Simulation summary

crystal  space group  system  theory  peak thermoelectric power factor per relaxation time at room temperature [×10¹⁰ W/(m K² s)]  peak thermoelectric power factor per relaxation time at 600 K [×10¹⁰ W/(m K² s)]  peak thermoelectric power factor per relaxation time at 900 K [×10¹⁰ W/(m K² s)]
Ag2HgGeTeSe3  Cm  electrons  HSE06 + spin-orbit coupling  0.94  4.5  12